DFT results

According to r²SCAN+U, Sr23ZnNi24O72 [Cm, no. 8] has a theoretical band gap of 1.6 eV.
At the r2SCAN level, Ba24Sr11TiO36 [P1, no. 1] shows a formation energy of -2.8 eV/atom.
At the r²SCAN+rVV10 level, K2Pb(SeO4)2 [R-3m] shows a shear modulus of 25 GPa and a Young's modulus of 64 GPa.
According to r2SCAN, Be2SnGeP4 [I-4, no. 82] has a bulk modulus of 84 GPa.